DFT results

Calculations on SiF$_4$(ads) → SiF$_3$(ads) + F(ads) on tetragonal MoSi$_2$(112) (Si termination, F precoverage 14.5 nm⁻²) (slab area 1.24 × 10⁻¹⁴ cm² per cell) with harmonic transition-state theory on optB88-vdW//rev-vdW-DF2 (remark: the same calculation in rev-vdW-DF2 missed its lab check on clean surfaces' barriers; the surface itself rearranges; the layer rearranges into a higher form than its reference, and a lower one may exist; an adsorbed state may be short-lived; the layer has a lower arrangement that the search missed; counts from the reactant's rearranged layer; the top may be too high, as its layer is in a higher form than the reactant's; may include a further rebuilding of the surface; only an estimate, as no saddle converged) yield a base-10 logarithm of the per-site reverse rate constant in s⁻¹ at 300 °C and unit coverages of -8.5. Calculations on the reaction MoCp(CO)(NO)* → MoCp(CO)* + NO* on Mo(110) with harmonic transition-state theory on r²SCAN+rVV10//rev-vdW-DF2 (remark: the same calculation in rev-vdW-DF2 missed its lab check on barriers; close to its periodic image, so may depend on the cell's size; an earlier saddle may be higher) yield a base-10 logarithm of the per-site reverse rate constant in s⁻¹ at 300 °C and unit coverages of 7.3. Calculations on the reaction Ru(cod)(CO)3* + O* → Ru(cod)(CO)2* + CO2* on Ru(0001) (cod: 1,5-cyclooctadiene) with harmonic transition-state theory on r²SCAN+rVV10//rev-vdW-DF2 (remark: the same calculation in rev-vdW-DF2 missed its lab check on barriers; only an estimate, as no saddle converged) yield a base-10 logarithm of the per-site reverse rate constant in s⁻¹ at 300 °C and unit coverages of 4.1.